Formula  Functional  Remark  Hirshfeld partial charge on Sc in the reaction product [e]  Hirshfeld partial charge on Si in the reaction product [e]
insertion reaction ScCl₃ + SiF₂ → Sc(SiClF₂)Cl₂ in the gas phase  ωB97X-D3(BJ)  the bond is only partly broken in the product  0.51  0.38